First-principles data

With r²SCAN, we obtain for ZnAlB in P-3m1 a nearest neighbours (B–B) of 1.72 Å, a nearest neighbours (Al–B) of 2.34 Å and a nearest neighbours (Zn–Zn) of 2.62 Å.
With r²SCAN, we obtain for RbKZnSn in P2_1/m a nearest neighbours (Zn–Sn) of 2.58 Å, a nearest neighbours (K–Sn) of 3.71 Å and a nearest neighbours (Rb–K) of 3.77 Å.
With r²SCAN+rVV10, we obtain for K2Cu(C2O4)2·4H2O in P2_1/c a nearest neighbours (H–O) of 0.97 Å, a nearest neighbours (C–O) of 1.23 Å, a nearest neighbours (Cu–O) of 1.93 Å and a nearest neighbours (K–O) of 2.72 Å.
Calculations on Pd3Te2 in Ibam with r²SCAN yield a nearest neighbours (Pd–Te) of 2.65 Å.
Calculations on C15H23NO5 in P1 with r²SCAN+rVV10 yield a nearest neighbours (H–N) of 1.01 Å, a nearest neighbours (C–H) of 1.08 Å, a nearest neighbours (C–O) of 1.22 Å and a nearest neighbours (C–C) of 1.35 Å.
Calculations on Ba4AuIn in C2/c with r²SCAN yield a nearest neighbours (Ba–Au) of 3.32 Å and a nearest neighbours (Ba–In) of 3.62 Å.
Calculations on K4MnNp3O12 in Im-3m with r²SCAN yield a nearest neighbours (Np–O) of 1.97 Å, a nearest neighbours (Mn–O) of 2.24 Å and a nearest neighbours (K–O) of 2.97 Å.
Calculations on Ti4Al in Imma with r²SCAN yield a nearest neighbours (Ti–Ti) of 2.63 Å and a nearest neighbours (Ti–Al) of 2.78 Å.
Calculations on KLi6WO6 in R-3m with r²SCAN+U yield a nearest neighbours (Li–O) of 1.92 Å, a nearest neighbours (W–O) of 2.01 Å and a nearest neighbours (K–Li) of 2.94 Å.
Calculations on K3Sr2TaO6 in C2/m with r²SCAN yield a nearest neighbours (Ta–O) of 2.03 Å, a nearest neighbours (Sr–O) of 2.50 Å and a nearest neighbours (K–O) of 2.66 Å.
With r²SCAN+rVV10, we obtain for RbK2Mg2Cl7 in I4/mmm a nearest neighbours (Mg–Cl) of 2.45 Å, a nearest neighbours (K–Cl) of 3.06 Å and a nearest neighbours (Rb–Cl) of 3.49 Å.
Calculations on TiTaRh2 in P4/mmm with r²SCAN yield a nearest neighbours (Ti–Rh) of 2.60 Å and a nearest neighbours (Ta–Rh) of 2.85 Å.
Calculations on Ti2TaPtN in P4/mmm with r²SCAN yield a nearest neighbours (Ti–N) of 2.04 Å, a nearest neighbours (Ta–N) of 2.10 Å and a nearest neighbours (Ta–Pt) of 2.89 Å.
Calculations on Y3Zn2 in P4/mmm with r²SCAN yield a nearest neighbours (Y–Zn) of 3.07 Å and a nearest neighbours (Y–Y) of 3.55 Å.
With r²SCAN+rVV10, we obtain for K2CdSnCl6 in R3 a nearest neighbours (Cd–Cl) of 2.60 Å, a nearest neighbours (Sn–Cl) of 2.78 Å and a nearest neighbours (K–Cl) of 3.09 Å.
With r²SCAN+U, we obtain for Rb2HgNiF6 in Fm-3m a nearest neighbours (Ni–F) of 2.01 Å, a nearest neighbours (Hg–F) of 2.29 Å and a nearest neighbours (Rb–F) of 3.04 Å.